First-principles data

Li3SmTb2Te6 in C2/m / r2SCAN+rVV10 / formation energy: -1.53 eV per atom
K2IBr in R-3m / r²SCAN / band gap E_g neglecting spin-orbit coupling (r2SCAN): 4.52 eV
La2HfN2S2 in I4/mmm / r²SCAN / hole effective mass in the ab plane: 0.33 m0 / hole mass parallel to the c-axis: 3.9 m0
Co3Zn5 in Fmmm / r²SCAN / shortest Zn–Zn distance: 2.52 Å / shortest Co–Co distance: 2.53 Å / Co–Zn nearest-neighbor distance: 2.53 Å
BaAg2MnBr8 in P-1 / r2SCAN+U+rVV10 shifted to the HSE06 gap / refractive index in the long-wavelength limit: 2.79 / high-frequency relative permittivity: 7.79 / n at 589 nm: 1.84 / long-wavelength birefringence: 1.555 / optical birefringence at 589 nm: 1.471 / absorption threshold for vertical transitions at α = 1 μm⁻¹: 1.04 eV
ZrRhPdZn in I-4m2 / r²SCAN / volume-specific absorption cross-section σ_abs/V of a small sphere in H₂O (400–700 nm): 13 μm²/μm³ / volume-specific absorption cross-section σ_abs/V of a small sphere in H₂O (700–1350 nm): 5.0 μm²/μm³
BaPd2Ge3 in Cmcm / r²SCAN / g(E_F): 0.55 per eV per atom
CaTiPt2 in P4/mmm / r²SCAN / interband contribution to ε_2 at 3 eV: 9.4 / interband contribution to ε_2 at 5 eV: 11
RhPdBi2 in P-3m1 / r²SCAN / unscreened free-carrier plasma energy ħω_p: 6.31 eV / lowest unscreened intraband plasma energy over electric-field directions: 5.41 eV / lowest plasmon energy: 14.10 eV / plasmonic figure of merit −ε′/ε″ at 633 nm: 0.62 / percentage of solar radiation absorbed by an opaque slab: 31 % / VLT (10 nm film): 27 %
CrPd4 in I4/m / r²SCAN / modulus of elasticity in shear: 60.2 GPa / E: 162 GPa / transverse contraction ratio: 0.34 / volumetric mass density: 10.8 g/cm3 / B: 171 GPa / universal anisotropy index A^U: 0.95
Hf3Ru4Zn in P4/mmm / r²SCAN / ⟨q_Bader⟩(Hf): 1.57 e / ⟨q_Bader⟩(Ru): -1.23 e / ⟨q_Bader⟩(Zn): 0.22 e
PuSF in P4/nmm / r²SCAN / interband contribution to ε_2 at 0.5 eV: 12 / interband contribution to ε_2 at 0.75 eV: 6.6 / interband contribution to ε_2 at 1 eV: 5.1 / interband contribution to ε_2 at 1.25 eV: 2.0 / interband contribution to ε_2 at 1.5 eV: 0.89 / interband contribution to ε_2 at 2 eV: 1.3